{"formula": "amorphous In-Zn oxide (In:Zn = 1:1)", "case": "O atom (of a hydroxyl; neighbours In at 2.19 Å (which has 5 O), In at 2.48 Å (6 O), In at 2.56 Å (6 O); H at 0.969 Å; 0.97 Å from the defect) at interstitial H (charge +1; as a hydroxyl; nearest metals Zn at 2.3 Å, Zn at 2.5 Å, In at 2.6 Å, Zn at 2.9 Å and In at 2.9 Å)", "xc": "r²SCAN ΔSCF", "remark": "a learned potential made the glass; without the cell's charged background, about 0.2 eV higher per unit of positive charge", "O 1s BE shift vs. mean O BE of the defect-free film [eV]": 1.69}
{"formula": "a-InGaZnO₄", "case": "O atom (neighbours Ga at 1.84 Å (which has 4 O), Ga at 2.09 Å (5 O), Zn at 2.25 Å (5 O), In at 2.25 Å (6 O)), defect-free, quenched sample 1", "xc": "r²SCAN ΔSCF", "remark": "not checked against measurements; a learned potential made the glass", "O 1s BE shift vs. mean O BE of the defect-free film [eV]": -0.19}
{"formula": "amorphous oxide of Ga and Zn in the atomic ratio 1:5", "case": "O atom (neighbours Zn at 1.91 Å (which has 3 O), Zn at 1.94 Å (3 O), Zn at 1.95 Å (5 O), Zn at 1.95 Å (4 O); 2.49 Å from the defect) at an O vacancy holding one H (charge -1; as H on metal; the missing O was bonded to 4 Zn; nearest metals Zn at 1.4 Å, Zn at 1.6 Å, Zn at 1.8 Å, Zn at 2.2 Å and Zn at 3.6 Å)", "xc": "LAK ΔSCF on r²SCAN geometries", "remark": "not checked against measurements; a learned potential made the glass; metals trap two of the electrons, and in HSE06 such forms are almost never as stable as charge +1; without the cell's charged background, about 0.2 eV higher per unit of positive charge", "O 1s BE shift vs. mean O BE of the defect-free film [eV]": -0.34}
{"formula": "bare Ir(111)", "case": "O atom (in CHO; bonded to C, and to Ir of the surface) of reacted HCHO (split into CHO (on Ir) and H (on Ir)), coverage 0.98 per nm²", "xc": "r²SCAN ΔSCF on r²SCAN+rVV10 geometries", "remark": "not checked against measurements; other products may be lower", "ΔBE(O 1s) vs. O bonded to C in HCHO(g) (adsorbate-free surface work function Φ added) [eV]": -2.90, "initial-state component of the O 1s binding energy shift with respect to O bound to C in gaseous HCHO, vacuum-referenced by adding the adsorbate-free surface's work function [eV]": 1.76, "final-state effect on the O 1s core-electron binding energy shift from O bonded to C in gaseous HCHO, with energy scales aligned by adding the adsorbate-free surface's work function [eV]": -4.66}
{"formula": "clean W(110)", "case": "O atom (bonded to H and C, and to W of the surface; donating an H bond to O) of intact adsorbed hexafluoroacetylacetone (enol), coverage 0.88 per nm²", "xc": "RPBE ΔSCF on r²SCAN+rVV10 geometries", "remark": "not checked against measurements", "core-level O 1s binding-energy shift (relative to O bonded to H and C in gaseous Hhfac, after adding the adsorbate-free surface's work function) [eV]": -2.74}
{"formula": "a-Ga₂O₃", "case": "O atom (neighbours Ga at 1.87 Å (which has 3 O), Ga at 1.87 Å (4 O), Ga at 1.94 Å (5 O); 2.42 Å from the defect) at an O vacancy (charge 0; the missing O was bonded to 3 Ga; nearest metals Ga at 1.3 Å, Ga at 1.7 Å, Ga at 3.0 Å, Ga at 3.2 Å and Ga at 3.3 Å)", "xc": "r²SCAN ΔSCF", "remark": "not checked against measurements; a learned potential made the glass; includes a lasting rearrangement of the glass", "O 1s BE shift vs. mean O BE of the defect-free film [eV]": 0.48}
{"formula": "HfO₂ (monoclinic, (001) orientation) on SiO₂ (amorphous)", "case": "O atom (bonded to 2 Si at 1.63 Å with an angle of 135°; 4.0 Å from the defect's centre; 4.5 Å into the amorphous SiO2 from the interface) at interstitial H (charge +1; 6.7 Å into the amorphous SiO2 from the interface) in a stack", "xc": "PBEsol ΔSCF on HSE06 geometries", "remark": "atoms' shifts narrowly missed their lab check; one small model of the interface", "O 1s chemical shift relative to the same atom in the absence of the defect [eV]": 0.75, "O 1s ΔBE, initial-state part (with defect minus without, same atom) [eV]": 0.73, "final-state component of the O 1s CLS vs. the same atom in the defect-free cell [eV]": 0.02}
{"formula": "a-SiO₂ functionalized with OH at 4.1 groups/nm²", "case": "O atom (in a molecule with no bond to the surface; bonded to H and C; donating an H bond to O) of intact adsorbed hexafluoroacetylacetone (enol), coverage 0.69 per nm²", "xc": "PBEsol ΔSCF on r²SCAN+rVV10 geometries", "remark": "not checked against measurements; one small patch, and a learned potential made the glass; the surface is metastable, as it has a lower form", "core-level O 1s binding-energy shift (relative to O bonded to H and C in gaseous Hhfac) [eV]": -0.49}
{"formula": "amorphous In-Ga oxide (In:Ga = 1:1)", "case": "O atom (of a hydroxyl; neighbours Ga at 1.95 Å (which has 5 O), In at 2.09 Å (6 O), In at 2.49 Å (6 O); H at 0.971 Å; 0.97 Å from the defect) at interstitial H (charge +1; as a hydroxyl; nearest metals Ga at 2.5 Å, Ga at 2.6 Å, In at 2.7 Å, In at 3.0 Å and In at 3.0 Å)", "xc": "r²SCAN ΔSCF", "remark": "a learned potential made the glass; without the cell's charged background, about 0.2 eV higher per unit of positive charge", "O 1s BE shift vs. mean O BE of the defect-free film [eV]": 1.74}
{"formula": "clean Ru(0001)", "case": "O atom (in C8H10O2Ru; bonded to C, and to Ru of the surface; one of 2 alike) of the adsorbed product of the step Ru(dmbd)(CO)3 → Ru(dmbd)(CO)2* + CO* (dmbd = 2,3-dimethylbutadiene), coverage 0.99 per nm²", "xc": "PBEsol ΔSCF on r²SCAN+rVV10 geometries", "remark": "not checked against measurements; the product may have lower forms", "E_B(O 1s) + φ(adsorbate-free surface) − E_B(O 1s of gaseous Ru(dmbd)(CO)₃, site bonded to C) [eV]": -3.16}
{"formula": "m-HfO₂(010) with TiN(001) top and bottom electrodes", "case": "O atom (bonded to 3 Hf at 2.02 to 2.09 Å; 2.5 Å from the defect's centre; 4.3 Å into the monoclinic HfO2(010) from the electrode's outer plane) at interstitial O (2.1 Å into the monoclinic HfO2(010) from the electrode's outer plane) in a stack", "xc": "LAK ΔSCF on r²SCAN geometries", "remark": "atoms' shifts narrowly missed their lab check; one small model of the interface; the stack has a lower, rebuilt form; includes a wider rearrangement of the stack; atoms move off their sites; the shift's zero is unsure by a few tenths of an eV", "ΔE_B(O 1s) with respect to the mean E_B 3 to 5.5 Å from the metal in monoclinic HfO₂(010) without the defect [eV]": -0.42}
{"formula": "clean Ta(110)", "case": "O atom (in OH; bonded to H, and to 3 Ta of the surface) of reacted H2O (split into OH (on Ta) and H (on Ta)), coverage 0.81 per nm²", "xc": "RPBE ΔSCF on r²SCAN+rVV10 geometries", "remark": "not checked against measurements; other products may be lower", "oxygen 1s core-electron binding energy shift (ΔCEBE) from O bonded to 2 H in gaseous H₂O, after addition of the work function of the surface without adsorbate [eV]": -2.53}
{"formula": "hydroxylated hexagonal La₂O₃(0001) with a surface OH concentration of 10.0 × 10¹⁴ cm⁻²", "case": "surface O atom (bonded to 3 La, and to Si of the adsorbate; 0.1 Å below the adsorbate-free surface's top heavy atom) beside the adsorbed product of the step O-H* + SiMe3(NMe2) → O-SiMe3* + HNMe2, coverage 0.83 per nm²", "xc": "PBEsol ΔSCF on r²SCAN+rVV10 geometries", "remark": "its lab check passed, but had no case like this; one of several forms of this termination; the surface is metastable, as it has a lower form; the substrate's O line converged slowly; the product may have lower forms; a little less sure, as it converged slowly", "O 1s chemical shift referenced to the substrate's own O 1s line [eV]": 1.62}
{"formula": "α-Al₂O₃", "sg": "#167", "case": "Zn at the Al position complexed with a H interstitial defect, charge 0, atom: O with 3 Al at 1.82 to 1.88 Å and 1 Zn at 2.28 Å, 2.3 Å from the defect", "xc": "PBEsol ΔSCF on r²SCAN geometries", "remark": "such values missed their lab check", "O 1s binding energy shift with respect to the pristine bulk [eV]": -0.49}
{"formula": "amorphous In-Ga-Zn oxide (In:Ga:Zn = 1:3:2)", "case": "hydroxyl's O at interstitial H (charge +1)", "xc": "LAK ΔSCF on r²SCAN geometries", "remark": "a learned potential made the glass; without the cell's charged background, about 0.2 eV higher per unit of positive charge", "mean O 1s core-level binding-energy shift over 21 sites (relative to the O mean in the defect-free film) [eV]": 1.63, "O 1s BE shift vs. the defect-free film's O mean (lowest of 21 sites) [eV]": 0.98, "O 1s core-level shift (CLS) from the mean O 1s BE of the defect-free film, maximum across 21 sites [eV]": 2.43, "mean O 1s binding-energy shift of the 4 sites coordinated by 1 In and 1 Ga, referenced to the mean for O in the defect-free film [eV]": 1.53, "O 1s BE shift vs. the defect-free film's O mean (average of the 3 sites with 1 In, 1 Ga, and 1 Zn nearest neighbors) [eV]": 1.89, "mean O 1s binding-energy shift of the 3 sites coordinated by 1 In and 2 Zn, referenced to the mean for O in the defect-free film [eV]": 1.39}
{"formula": "amorphous HfO2 between Pt(111) electrodes", "case": "O atom (bonded to 4 Hf at 2.07 to 2.37 Å; 3.1 Å into the amorphous HfO2 from the electrode's outer plane) in a stack", "xc": "LAK ΔSCF on r²SCAN geometries", "remark": "atoms' shifts narrowly missed their lab check; one small model of the interface; the stack has a lower, rebuilt form; the shift's zero is unsure by a few tenths of an eV", "O 1s core-level shift with respect to the mean binding energy in a-HfO₂ 3–5.5 Å from the metal [eV]": 0.16}
{"formula": "amorphous HfO2 between Ti3AlC(001) electrodes", "case": "O atom (bonded to 1 Al at 1.85 Å and 3 Hf at 2.04 to 2.76 Å; 1.8 Å into the amorphous HfO2 from the electrode's outer plane) in a stack", "xc": "PBEsol ΔSCF on r²SCAN geometries", "remark": "atoms' shifts narrowly missed their lab check; one small model of the interface; the stack's own moments are left out; the shift's zero is unsure by a few tenths of an eV", "O 1s core-level shift with respect to the mean binding energy in a-HfO₂ 3–5.5 Å from the metal [eV]": -0.52, "O 1s binding energy shift due to initial-state effects, relative to the mean over O atoms in the amorphous HfO₂ lying 3 to 5.5 Å from the metal [eV]": -0.15, "core-hole screening contribution to the O 1s shift with respect to the average line in the amorphous HfO₂ between 3 and 5.5 Å from the metal [eV]": -0.37}
{"formula": "amorphous Al₂O₃ film on amorphous InGaZn₄O₇", "case": "O atom (bonded to 3 Al at 1.80 to 1.90 Å; 1.9 Å from the defect's centre; 3.8 Å into the amorphous Al2O3 from the interface) at an O vacancy (charge +2; 5.1 Å into the amorphous Al2O3 from the interface) in a stack", "xc": "r²SCAN ΔSCF on HSE06 geometries", "remark": "atoms' shifts narrowly missed their lab check; one small model of the interface; includes a wider rearrangement of the stack", "O 1s chemical shift relative to the same atom in the absence of the defect [eV]": 2.00}
{"formula": "bare monoclinic ZrO2(-111)", "case": "O atom (bonded to H and C, and to Zr of the surface; donating an H bond to O) of intact adsorbed iPrOH, coverage 0.75 per nm²", "xc": "HSE06 ΔSCF on r²SCAN+rVV10 geometries", "remark": "not checked against measurements", "core-level O 1s binding-energy shift (relative to O bonded to H and C in gaseous iPrOH) [eV]": -0.93}
{"formula": "O/TiN(111) (1 ML in bulk-continuation N sites, 1/3 of the O present as OH)", "case": "O atom (bonded to Ru, and to 2 Ti of the surface) of intact adsorbed RuO4, coverage 1.08 per nm²", "xc": "RPBE ΔSCF on r²SCAN+rVV10 geometries", "remark": "not checked against measurements; an idealized termination; partly dissociated, with a bond stretched by over 18%; a bond of the surface opens", "ΔBE(O 1s) vs. O bonded to Ru in RuO₄(g) (adsorbate-free surface work function Φ added) [eV]": -5.64}
{"formula": "diamond cubic Si", "case": "F interstitial defect complexed with an O interstitial defect, charge +1, atom: O with 2 Si at 1.61 to 1.66 Å, part of the defect", "xc": "HSE06 ΔSCF on r²SCAN geometries", "remark": "such values missed their lab check; one k-point can split like atoms by about 0.3 eV", "O 1s XPS chemical shift vs. interstitial O (q = 0) [eV]": 0.89}
{"formula": "SiO₂ on (112̄0)-oriented SiC (4H polytype)", "case": "O atom (bonded to 2 Si at 1.62 to 1.64 Å with an angle of 132°; 4.3 Å from the defect's centre; 5.4 Å into the amorphous SiO2 from the interface) at an O vacancy (charge +2; 4.0 Å into the amorphous SiO2 from the interface) in a stack", "xc": "HSE06 ΔSCF", "remark": "atoms' shifts narrowly missed their lab check; one small model of the interface; not converged with the cell's size", "O 1s core-electron binding energy shift (ΔCEBE), zeroed at the interior average of the amorphous SiO₂ film without the defect [eV]": 1.03}
{"formula": "a-HfO₂ functionalized with OH at 6.7 groups/nm²", "case": "O atom (bonded to Mo) of intact adsorbed MoOCl4, coverage 0.84 per nm²", "xc": "HSE06 ΔSCF on r²SCAN+rVV10 geometries", "remark": "not checked against measurements; one small patch, and a learned potential made the glass; at best metastable, as a reacted form is lower; a bond of the surface opens; less sure, as electrons probably drifted into a level that the hole pulls down", "O 1s binding energy shift relative to O bonded to Mo in gas-phase MoOCl₄ [eV]": -2.77}
{"formula": "a-InGaZnO (In:Ga:Zn = 3:1:2)", "case": "O atom (neighbours Zn at 2.02 Å (which has 4 O), Ga at 2.10 Å (5 O), In at 2.22 Å (6 O), In at 2.24 Å (6 O)), defect-free, quenched sample 2", "xc": "r²SCAN ΔSCF", "remark": "not checked against measurements; a learned potential made the glass", "O 1s BE shift vs. mean O BE of the defect-free film [eV]": -0.18}